Computed values

With r²SCAN+rVV10, we obtain for In15IrSe16S8 (space group Cm) a density of 4.41 g/cm³, an energy above competing phases of 142 meV/atom and a cohesive energy of 3.43 eV/atom.